When a (10-11) slab of trechmannite (AgAsS2) is calculated with r2SCAN+rVV10, the surface energy per unit area is 0.3 J m⁻². We ran BEEF-vdW, on RPBE's structures on the Ti2Be2Ga(010) surface in Cmmm, No. 65 and found that its energy of adsorption Ead of hydrogen at the BEEF-vdW level is -0.68 eV, its CO adsorption energy (BEEF-vdW) is -3.45 eV and its BEEF-vdW adsorption energy of H relative to that of CO is 2.77 eV. We ran r2SCAN meta-GGA on Bi7V8ReO32 in P1, No. 1 and found that its ρ is 6.65 g/cm^3, its E_compound − E_competing phases is 67 meV atom⁻¹ and its cohesive energy of the solid is 5.22 eV/atom. When Sc2Rh3Zn in P-3m1 is calculated with r2SCAN meta-GGA, the ρ is 8.40 g/cm^3, the E_compound − E_competing phases is -16 meV atom⁻¹, the cohesive energy of the solid is 5.24 eV/atom and the density of states at the Fermi level is 0.23 per eV per atom. When MgSnP2 in I-42d, No. 122 is calculated with r2SCAN meta-GGA, the clamped-ion permittivity ε∞ computed with the r2SCAN functional is 8.12. We ran r2SCAN, for its lowest face on Sm5Ga2Te2 in Cmce and found that its specific surface energy is 0.46 J m⁻² and its work function is 3.53 eV. We ran r2SCAN meta-GGA on Ti2VNi12Al in P-6m2, No. 187 and found that its ρ is 8.19 g/cm^3, its E_compound − E_competing phases is 5 meV atom⁻¹, its cohesive energy of the solid is 4.99 eV/atom and its density of states at the Fermi level is 0.18 per eV per atom. We ran RPBE on the ScNiB2(111) surface in Pnma, No. 62 (slab: large) and found that its RPBE adsorption energy of S is -2.653 eV.